compound; symmetry; case; method; workfunction [eV]
FeCo2Si3; P212121; (013) surface; r²SCAN; 5.08
Re2 Zr1 (10-11) surface; R-3m; -; r²SCAN; 3.56